Simulation summary

| formula | space group | case | functional | remark | result |
|---|---|---|---|---|---|
| ordered BaZn2AlSi0.5Ge0.5 | Amm2 | -0.75% uniaxial strain along [001] | DFT (PBEsol) | - | wavenumber of the lowest-lying optical phonon at the Brillouin zone centre (negative if imaginary) 52.13 1/cm |
| PdNi2InSb | P3m1 | at 10 GPa | DFT (PBEsol) | - | wavenumber of the lowest-lying optical phonon at the Brillouin zone centre (negative if imaginary) 97.50 1/cm |
| MnNi3S4 | P-43m | - | hybrid DFT (HSE06) | - | wavenumber of the lowest-lying optical phonon at the Brillouin zone centre (negative if imaginary) 126.0 1/cm |
| Cu6SnMoSe4S4 | Imm2 | - | DFT (r2SCAN) | - | wavenumber of the lowest-lying optical phonon at the Brillouin zone centre (negative if imaginary) 48.84 1/cm |
| Sb4AlNAs4 | I-4 | -0.5% uniaxial strain along [110] | DFT (PBEsol) | - | wavenumber of the lowest-lying optical phonon at the Brillouin zone centre (negative if imaginary) 49.09 1/cm |
| AgHg2AlS4 | I-42m | - | DFT (PBEsol) | - | wavenumber of the lowest-lying optical phonon at the Brillouin zone centre (negative if imaginary) 28.24 1/cm |
| ordered In0.4Ga0.6P0.4As0.6 | Imm2 | - | DFT (PBEsol) | - | wavenumber of the lowest-lying optical phonon at the Brillouin zone centre (negative if imaginary) 47.94 1/cm |
| Y2CuAgSn | Amm2 | at 2 GPa | hybrid DFT (HSE06) | - | wavenumber of the lowest-lying optical phonon at the Brillouin zone centre (negative if imaginary) 72.64 1/cm |
| BeAg2GeSe4 | I-4 | - | DFT (PBEsol) | - | wavenumber of the lowest-lying optical phonon at the Brillouin zone centre (negative if imaginary) 24.33 1/cm |
| Y4InZn | P4/mmm | on the lattice of Y4AuZn | DFT (r2SCAN) | - | wavenumber of the lowest-lying optical phonon at the Brillouin zone centre (negative if imaginary) 67.30 1/cm |
| In2SbGaAlAs5 | Cm | +3% uniaxial strain along [001] | DFT (r2SCAN) | - | wavenumber of the lowest-lying optical phonon at the Brillouin zone centre (negative if imaginary) 43.02 1/cm |
| ScAg2Ga2 | I4/mmm | on the lattice of YAg2Ga2 | hybrid DFT (HSE06) | - | wavenumber of the lowest-lying optical phonon at the Brillouin zone centre (negative if imaginary) 58.60 1/cm |
| Rh5Pb | R32 | - | MACE-MPA-0 (machine-learned potential) | - | wavenumber of the lowest-lying optical phonon at the Brillouin zone centre (negative if imaginary) 71.01 1/cm |
| ordered TiSi0.5Ge0.5O4 | I-4m2 | on the lattice of Sn2SiGeO8 | DFT (r2SCAN) | doubtful: two programs disagree under PBEsol | wavenumber of the lowest-lying optical phonon at the Brillouin zone centre (negative if imaginary) -74.66 1/cm |
| AgYAl4 | Immm | - | SevenNet-l3i5 (machine-learned potential) | doubtful: it relaxed to a cell whose proportions differ from the given one's by over 8% | wavenumber of the lowest-lying optical phonon at the Brillouin zone centre (negative if imaginary) 43.51 1/cm |
| AgLi4NBr2 | R-3m | on the lattice of NaLi4NBr2 | DFT (PBEsol) | - | wavenumber of the lowest-lying optical phonon at the Brillouin zone centre (negative if imaginary) 48.38 1/cm |
| Ca2Ta2O7 (calcium pyrotantalate) | Fd-3m | at 2.5 GPa | DFT (PBEsol) | - | wavenumber of the lowest-lying optical phonon at the Brillouin zone centre (negative if imaginary) 52.95 1/cm; mean high-frequency relative permittivity 4.934; long-wavelength index of refraction (isotropic average) 2.221; birefringence n_∥ − n_⊥ relative to the optic axis 0.000 |
| Sr2IrCuC | P4/mmm | - | DFT (PBEsol) | - | wavenumber of the lowest-lying optical phonon at the Brillouin zone centre (negative if imaginary) 17.86 1/cm |
| Pb3Ge2S3Se2 | R3m | - | DFT (PBEsol) | - | wavenumber of the lowest-lying optical phonon at the Brillouin zone centre (negative if imaginary) 22.18 1/cm |
| Mg3ZnCd | Imm2 | at 1.5 GPa | DFT (r2SCAN) | - | wavenumber of the lowest-lying optical phonon at the Brillouin zone centre (negative if imaginary) 39.50 1/cm |
| Zn2Ga2O5 | R3m | - | MACE-MPA-0+D3(BJ) (machine-learned potential) | - | wavenumber of the lowest-lying optical phonon at the Brillouin zone centre (negative if imaginary) 63.66 1/cm |
| ordered Hf0.5Zr0.5O2 | I-4m2 | +1.5% biaxial strain in the (001) plane | DFT (PBEsol) | - | wavenumber of the lowest-lying optical phonon at the Brillouin zone centre (negative if imaginary) 128.5 1/cm; lattice thermal conductivity at 300 K, averaged over x, y and z 15.92 W m⁻¹ K⁻¹; lattice contribution to the thermal conductivity normal to the c axis at 300 K 19.72 W m⁻¹ K⁻¹; κ_L,c(300 K) 8.332 W m⁻¹ K⁻¹; isotopically pure lattice thermal conductivity κ_pure at 300 K, averaged over x, y and z 16.05 W m⁻¹ K⁻¹ |
| Mn3Pb | P6_3/mmc | - | MACE-MPA-0 (machine-learned potential) | - | wavenumber of the lowest-lying optical phonon at the Brillouin zone centre (negative if imaginary) 64.68 1/cm |
| LaMn2Ga2 | I4/mmm | - | hybrid DFT (HSE06) | not the ground state | wavenumber of the lowest-lying optical phonon at the Brillouin zone centre (negative if imaginary) 103.2 1/cm |